Simulation summary

half-monolayer (2×1) phase of O in triply coordinated sites on W(110), surface O atom (bonded to 3 W, and to Ti of the adsorbate; 0.1 Å above the adsorbate-free surface's top heavy atom; one of 2 alike) beside the adsorbed product of the step Ti(NMe2)4 → Ti(NMe2)3* + NMe2*, at a coverage of 0.88/nm²
functional: r²SCAN+rVV10
remark: the product may have lower forms
distance from O to its nearest bonded W neighbour: 2.04 angstrom
distance from O to its farthest bonded W neighbor: 2.19 angstrom
O–Ti bond length to the adsorbate: 2.11 angstrom